DFT results

Crystal	Symmetry	Case	Theory	Remark	Result
amorphous WO3 with 4.1 OH per nm² (a model of tungsten's native oxide)	-	tetrakis(dimethylamido)hafnium adsorbed on a full inhibitor layer of bis(dimethylamino)dimethylsilane (bound by SiMe2(NMe2)2 + 2 H* → SiC4H13N* + C2H7N; 2.0 per nm²), 1.46 nm² cell	ωB97M-V//r²SCAN+rVV10	not checked against measurements; one patch of a glass that a learned potential made; other bonds change too	adsorption energy for molecular (undissociated) adsorption, negative if favorable -0.85 eV
ordered Ge0.25Si0.75	P-4m2, No. 115	nickel substituting for silicon, ordered alloy, 4-fold Si-coordinated 1c site, mean host bond length 2.36 Å	HSE	this method missed its lab check on levels	ZPL position for electron capture by a center of charge 0 0.49 eV; relaxation energy for electron capture in charge state 0 0.12 eV; mean phonon energy ħω for electron capture at q = 0 32 meV; lower bound on the HR factor for electron capture at charge 0 3.7; classical barrier height Eb for radiationless electron capture at defect charge 0 0.29 eV; luminescence band maximum for radiative capture of an electron by the defect with charge 0 0.37 eV
reaction ZrI4* + Si* → ZrI3* + SiI* on Si-terminated ZrSi2(021) (axes c < a < b)	-	-	optB88-vdW//rev-vdW-DF2	the same calculation in rev-vdW-DF2 missed its lab check	transition-state energy relative to the separately adsorbed reactants 0.34 eV
HfSi	Pnma	Hf on Si's site paired with interstitial Si, lowest such form found	RPBE + dilute-defect thermodynamics	not checked against measurements	apparent activation energy of defect formation at 300 °C in the perfectly stoichiometric compound 7.37 eV; Arrhenius formation energy at 300 °C in Hf-rich material (0.2 at.% excess Hf) 5.37 eV; Arrhenius formation energy at 300 °C in Si-rich material (0.2 at.% excess Si) 8.82 eV
ZrCo2Si2	I4/mmm, No. 139	(100) single crystal, in-plane transport perpendicular to [010], fully diffuse surface scattering (p = 0)	r²SCAN + a Boltzmann size-effect model	not checked against measurements; its bulk resistivity comes from a calculation that missed its lab check	electrical resistivity as a 5 nm thin film at 295 K 13.8 micro-ohm cm; electrical resistivity as a 10 nm thin film at 295 K 10.8 micro-ohm cm; electrical resistivity as a 20 nm thin film at 295 K 9.14 micro-ohm cm
solid Hf(C5H5)2(OMe)Cl	-	molecular crystal, space group Pbca, 8 formula units per primitive cell, hypothetical packing copied from the Ti analogue	rev-vdW-DF2	-	shortest intermolecular d(Hf···C) 4.39 Å
non-crystalline SiO2 with 4.1 surface OH groups per square nanometer	-	reaction [C2H3O2]* + Ru(PhEt)(Et-chd) → [C2H3O2]Ru(PhEt)* + Et-chd (Ru(PhEt)(Et-chd) = (1-ethyl-1,4-cyclohexadiene)(ethylbenzene)ruthenium) at a full inhibitor layer of acetic acid (bound by AcOH + OH* → C2H3O2* + H2O; 3.4 per nm²), less one molecule per cell,, surface cell area 1.45 nm²	rev-vdW-DF2//r²SCAN+rVV10	not checked against measurements; one patch of a glass that a learned potential made; the slab has a lower form	reaction energy including product desorption, relative to the separated reactants 2.25 eV
AlN in the NaCl (B1) structure containing 16.7% indium on the metal sites	-	cell and ions relaxed to zero stress, single Al40In8N48 SQS cell	r²SCAN+rVV10	-	average Bader charge per Al atom 2.53 e; average Bader charge per In atom 1.74 e; average Bader charge per N atom -2.40 e
Cl_O in a-InGaZnO4 (cooling rate 3 K/ps)	-	oxygen site, original nearest neighbors: Ga 1.87 Å, Zn 2.06 Å, In 2.12 Å	HISS	a learned potential made the glass; not checked against measurements; one site in one model	(+/-) thermodynamic transition level below the conduction band edge -0.41 eV
an extra Cu atom in amorphous W64B20N16	-	relaxed from the largest voids, mean over sites	PBEsol on r²SCAN geometries	not checked against measurements; a learned potential made the glass	heat of solution relative to bulk Cu 0.80 eV
gas-phase reaction Ti(OMe)3(OtBu) → Ti(OMe)2(OtBu) + OMe	-	-	PBE0-D3(BJ)	not checked against measurements	bond strength as the dissociation enthalpy at T = 298 K 372.7 kJ mol⁻¹; reaction entropy ΔSr (298 K, 1 bar) 183 J/(mol K)
clean W(110)	-	reaction [C3H8N]* + Hf(NMe2)4 → NMe2* + [C3H8N]Hf(NMe2)3* (Hf(NMe2)4 = tetrakis(dimethylamido)hafnium) at a full inhibitor layer of trimethylamine (bound by NMe3 → C3H8N* + ½ H2; 3.4 per nm²), supercell area 1.48 nm², p_gas = 10 Pa	transition-state theory on rev-vdW-DF2//r²SCAN+rVV10	not checked against measurements; a structure isn't fully relaxed; from a constrained structure, not a true saddle; with estimated vibrations	log10(k/s⁻¹) from the adsorbed state at 250 °C -16.0
RuCl(CO)3* + AlH3Cl* -> RuHCl(CO)3* + AlH2Cl* on Al-terminated RuAl (100)	-	-	RPBE//rev-vdW-DF2	only an estimate, as no saddle converged	transition-state energy relative to the separately adsorbed reactants 0.93 eV
single Ru adatom on one pseudomorphic layer of Pd grown on Cu(100)	-	-	transition-state theory on PBEsol with r²SCAN+rVV10's prefactor	not checked against measurements; the adatom is metastable, as it's lower once it enters or rearranges the surface; the adatom is partly embedded, or the surface buckles under it; probably depends on the cell's size; the added element's arrangement is assumed	rate constant k_hop(25 °C) per path, easiest direction 14 s⁻¹; rate constant k_hop(100 °C) per path, easiest direction 2700 s⁻¹; rate constant k_hop(250 °C) per path, easiest direction 1.1e+06 s⁻¹; rate constant k_hop(400 °C) per path, easiest direction 3.1e+07 s⁻¹
polar orthorhombic (Pca21) HfO2 with Si on 6.25% of the cation sites	-	(111) film at +1% biaxial strain, one quasi-random Hf30Si2O64 cell	r²SCAN+rVV10	-	V per cation 33.29 Å3; mean anion polar displacement (fluorite reference) 0.205 Å; average in-plane normal stress, (σ1 + σ2)/2, tension positive 2.4 GPa
single gas-phase pair of neutral Ni and Ta atoms	-	lowest-energy spin-unrestricted solution found	scalar-relativistic r²SCAN	-	⟨S²⟩(R = 0.35 Å) 3.76; ⟨S²⟩(R = 0.4 Å) 3.84; ⟨S²⟩(R = 0.45 Å) 3.76; ⟨S²⟩(R = 0.5 Å) 3.76; ⟨S²⟩(R = 0.6 Å) 8.75; ⟨S²⟩(R = 0.7 Å) 8.75